We ran r2SCAN on Ca substituting for Ag in AgSnBi (F-43m) (1 in 8) and found that its substitution energy is -1.02 eV.
When the (110) surface plane of Rb2OsF6 (rubidium osmium fluoride) (#225) (12.2 Å film) is calculated with HSE06, the net magnetic moment is 0.22 μB per atom.
We ran r2SCAN on a neutral vacancy on the N sublattice (VN) in Y4CNSe2 (#10) (32-atom cell) and found that its density of states within about 0.4 eV of the Fermi level is 0.290 states/eV per atom.
When a Ge-for-Si substitution (GeSi) (next to 1 Ir, 1 Si and 7 Y) in Y2IrSi2 (yttrium iridium silicide) (#12) (1 in 12) is calculated with r²SCAN+rVV10 (remark: doubtful: the average over energy may be far from the value at the Fermi level itself, and can even change the other way), the density of states within about 0.4 eV of the Fermi level is 0.546 states/eV per atom.
When a Ga-for-Cd substitution (GaCd) in Pt5CdP (platinum cadmium phosphide) (#123) (1 in 4) is calculated with r2SCAN, the lattice constant a is 3.923 Å, the lattice constant c is 7.075 Å, the mean distance from the doped site to its 12 nearest neighbours is 2.800 Å and the change in volume per atom is -0.989 %.
We ran rev-vdW-DF2 on the (100) surface plane of Pt4Pd4Bi intermetallic (#139) (4.2 Å film) and found that its work function is 5.02 eV.
When the (100) surface plane of YPd2Sn2 intermetallic (#129) (4.4 Å film) is calculated with r2SCAN, the surface energy is 0.90 J/m².
We ran HSE06 on Au2CuPbTe4 (gold copper lead telluride) (#42) and found that its density of states within about 0.4 eV of the Fermi level is 0.394 states/eV per atom.
When the (10-10) surface of MgAu4CuAl2 (R-3m) (5.1 Å film) is calculated with vdW-DF-cx (remark: doubtful: it includes the strain energy of another functional's geometry), the surface energy is 1.38 J/m².
When Sr4Cu4Si3Ge5 (Cm) is calculated with PBEsol, the formation energy is -0.44 eV per atom.
We ran PET-OMAD-S (machine-learned potential) on a Ti-for-Zr substitution (TiZr) in ZrCuGa intermetallic (#216) (1 in 8) and found that its substitution energy is 0.55 eV.
When Ba3Pd3Ga2SiGe6 (#42) is calculated with PBEsol, the calculated band gap is 0.00 eV.